First-principles data

With DFT-r2SCAN, we obtain for the (11-20) face of AlB2-type ThSi2 a surface energy σ of 0.96 J m-2. Calculations on the (310) face of TiCs2Te3 in No. 63 with r²SCAN+rVV10 (remark: perhaps lowered by a distortion) yield a surface energy σ of 0.28 J m-2. Calculations on the (10-11) face of Ge2Si2BrCl in No. 164 with r²SCAN+rVV10 yield a surface energy σ of 0.85 J m-2. With r²SCAN+rVV10, we obtain for the (210) face of Ga6CdAs4Se4 in No. 216 a surface energy σ of 0.71 J m-2. Calculations on the (2-12) surface of HgZn3BeSe5 in P1 with r²SCAN+rVV10 yield a surface energy σ of 0.52 J m-2. With DFT-r2SCAN, we obtain for the (201) face of IrNb6Si in No. 200 a surface energy σ of 2.52 J m-2. Calculations on the (10-14) face of Cu2NdBS4 in No. 152 with DFT-r2SCAN yield a surface energy σ of 0.63 J m-2. Calculations on the (231) face of Cu4Pt in No. 87 with DFT-r2SCAN yield a surface energy σ of 1.68 J m-2. Calculations on the (10-12) face of Ag4Li5Sb3 in No. 156 with DFT-r2SCAN yield a surface energy σ of 0.52 J m-2. Calculations on the (103) surface of La4Al4Ge6Si12O13 in Immm with DFT-r2SCAN (remark: may be polar) yield a surface energy σ of 1.62 J m-2. With DFT-r2SCAN, we obtain for the (110) face of SiAs12O20 in No. 82 a surface energy σ of 0.52 J m-2. Calculations on the (001) face of TaLuPbCaO6 in No. 4 with DFT-r2SCAN yield a surface energy σ of 0.78 J m-2. With DFT-r2SCAN, we obtain for the (010) face of VLa3O7 in No. 8 a surface energy σ of 1.15 J m-2. Calculations on the (103) face of InCd in No. 129 with r²SCAN+rVV10 (remark: perhaps lowered by a distortion) yield a surface energy σ of 0.57 J m-2. Calculations on the (001) face of Be2NiCo in No. 123 (non-spin-polarized) with DFT-r2SCAN yield a surface energy σ of 2.72 J m-2. Calculations on the (10-14) face of Al2Pt5O4 in No. 160 with DFT-r2SCAN yield a surface energy σ of 1.73 J m-2.